DFT results

Ti2LuNaO6 (No. 31)
functional: r2SCAN meta-GGA
shear modulus: 88 GPa
Young's modulus: 227 GPa